Simulation summary

InGaAl2N4 (space group I-4), +1.5% biaxial strain in the (001) plane by DFT-r2SCAN -> energy relative to the unstrained cell 3.762 meV/atom, mean in-plane stress, positive in tension 3.480 GPa
tetragonal Ba2HFI2 (space group P-4m2), uniaxial strain ∥ [110]: +0.8% by DFT-PBEsol -> energy relative to the unstrained cell 0.275 meV/atom, uniaxial stress, positive in tension 0.398 GPa
rhombohedral ordered Mg0.5Zn0.5Se0.5Te0.5 (space group R3m), (0001) plane strained biaxially by -0.8% by SevenNet-l3i5 (machine-learned potential) -> energy relative to the unstrained cell 1.067 meV/atom, mean in-plane stress, positive in tension -0.755 GPa
Sn3Si7 (space group I-4m2), -1.5% biaxial strain in the (001) plane, other dimensions held by SevenNet-0 (machine-learned potential) -> energy relative to the unstrained cell 4.962 meV/atom, mean in-plane stress, positive in tension -2.296 GPa
tetragonal ordered InAs0.25P0.25Sb0.5 (space group I-4), uniaxial strain ∥ [001]: +2% by SOGGA -> energy relative to the unstrained cell 1.550 meV/atom, uniaxial stress, positive in tension 0.854 GPa
orthorhombic LaAuSe2 (space group Pnnm), (010) plane strained biaxially by -4.5% by r2SCAN+SOC -> energy relative to the unstrained cell 12.57 meV/atom, mean in-plane stress, positive in tension -1.626 GPa
rhombohedral Se4O9 (space group R-3), under biaxial strain of -3% in the (0001) plane, other dimensions fixed by DFT (LDA) -> energy relative to the unstrained cell 16.09 meV/atom, mean in-plane stress, positive in tension -7.859 GPa
ZrAl2 (space group P6/mmm), -3% uniaxial strain along [1-100] by DFT-HSE06 (remark: doubtful) -> energy relative to the unstrained cell 8.327 meV/atom